Computed values

DFT-PBEsol gives Si substituting for Co at the coincidence interface of B20 CoSi(001) with Ru(0001) (1 antisite/0.96 nm², supercell matching 5:15 surface cells, rotation θ = 11.6°, ε(Ru) = 2.5%, -1.4%) (remark: not checked against measurements; an idealized interface, with no sites tried inside the Ru; the interface was relaxed in a higher electronic state) a segregation energy at the most stable site, relative to a substitutional site in bulk CoSi (negative = favorable segregation) of -2.74 eV.

DFT-r2SCAN gives Si substituting for Co at the coincidence interface of B20 CoSi(001) with Ta-terminated WC-type TaN(0001) (substituting on the most open Co site, one antisite atom per 1.54 nm², matched at 8:21 surface cells, rotated by 0°, TaN strained by -0.5% and -1.5%) (remark: not checked against measurements; an idealized interface, with no sites tried inside the TaN; the host has moments that may be an artifact; the interface was relaxed in a higher electronic state) a solute segregation energy, referenced to a substitutional site in bulk CoSi (negative values favour segregation) of -1.45 eV.

DFT-r2SCAN gives Cl in place of Co at the CoSi(001) (B20) / TiN(111) (N-terminated) coincidence interface (substituting at the most open Co lattice site, areal density one solute per 1.15 nm², 6:15 cell matching, rotation angle 0°, TiN in-plane strains of 1.5% and -2.4%) (remark: not checked against measurements; an idealized interface, with no sites tried inside the TiN; may not be fully relaxed; the host has moments that may be an artifact; the interface was relaxed in a higher electronic state) a solute segregation energy, referenced to a substitutional site in bulk CoSi (negative values favour segregation) of -4.14 eV.

DFT-r2SCAN predicts that Cl substituting for Co at the coincidence interface of B20 CoSi(001) with O-terminated α-quartz SiO2(0001) (substituting on the most compressed Co site, one solute atom per 1.54 nm², matched at 8:7 surface cells, rotated by 0°, SiO2 strained by 2.9% and 1.8%) (remark: not checked against measurements; an idealized interface, with no sites tried inside the SiO2; the partner has distorted; the host has moments that may be an artifact; the interface was relaxed in a higher electronic state; the solute relaxes over 1 Å off that site) has a solute segregation energy, referenced to a substitutional site in bulk CoSi (negative values favour segregation) of -5.39 eV.

DFT-PBEsol predicts that Co substituting for Si at the coincidence interface of B20 CoSi(001) with bcc Ta(110) (1 antisite/1.15 nm², supercell matching 6:15 surface cells, rotation θ = 1°, ε(Ta) = 2.7%, -3.2%) (remark: not checked against measurements; an idealized interface, with no sites tried inside the Ta; a lower structure may exist; the interface was relaxed in a higher electronic state) has a segregation energy at the most stable site, relative to a substitutional site in bulk CoSi (negative = favorable segregation) of -1.18 eV.